crystal, symmetry, theory, result
monoclinic AuIn₂Pd₈, "C2/m, monoclinic", DFT-r2SCAN, formation energy -0.35 eV/atom
orthorhombic potassium tetrafluorogallate, "Pnma, orthorhombic", DFT-r2SCAN, energy above hull 0.0 meV/atom; cohesive energy 4.23 eV/atom; density 3.53 g/cm³
monoclinic Br₂Cl₄TaTl₂, "C2/m, monoclinic", r2SCAN+rVV10, calculated least direct gap 0.51 eV; calculated band gap with spin-orbit coupling 0.24 eV
monoclinic Ce₂Na₃Se₆Zr, "C2/m, monoclinic", r2SCAN+rVV10 shifted to the HSE06 gap, calculated onset above band gap 0.16 eV; onset of direct absorption at 10 per μm 1.31 eV; direct absorption at 589 nm 7.0 per μm; efficiency of an ideal solar cell 0.5 μm thick by direct absorption 15.1 %